First-principles data

When monoclinic Sc3Se2S2 in C2/m (ε_biax = +3% in the (001) plane) is calculated with AM05, the D(E) averaged from about 0.2 eV below to about 0.2 eV above EF is 0.330 states/eV per atom.
We ran HSE06 on monoclinic Pb2Zn2SeS3 in Pm and found that its E_form is -0.69 eV atom⁻¹.